Simulation summary

When P on the Te site (site 1 of 2) in BaIn2Te4 (space group Cccm, No. 66) (1 of 16 replaced) is calculated with PBEsol (remark: doubtful), the total spin magnetic moment of the cell is 0.256 μB and the maximum local spin moment is 0.091 μB. When Mn on the Ge site in thortveitite-type scandium pyrogermanate (1 of 6 replaced) is calculated with PBEsol, the total spin magnetic moment of the cell is 3 μB and the maximum local spin moment is 2.284 μB.